Simulation summary

Crystal & System & Theory & Remark & Segregation energy referenced to the identical defect in bulk CoAl (negative values favor segregation) [eV] \\
\hline
diffusion of the Al self-interstitial along the coincidence interface of CoAl(110) with Si-terminated 3C-SiC(111) & matched at 8:11 surface cells, rotated by 12.4°, SiC strained by 3.1% and -3.3% & RPBE & the same calculation in r2SCAN missed its lab check; an idealized interface; metastable, as the host can rebuild around the defect; the host has moments that may be an artifact; not relaxed in its magnetic state; the defect's lowest form includes an antisite, and might come apart; the interface was relaxed in a higher electronic state & -4.69 \\